Calculated properties

α-cristobalite SiO2(101) with 4.9 NH2 per nm², etch step (*O)3SiF + HF(g) + H2O(g) → (*O)2SiF2 + *OH + H2O(g) (HF breaking the Si-O back bond, with H2O as the proton's relay), 1.63 nm² cell
functional: rev-vdW-DF2//r²SCAN+rVV10
remark: not checked against measurements; a better way to the gas may need less; the surface is metastable, as it has a lower form
desorption energy E_des of the volatile product: 0.43 eV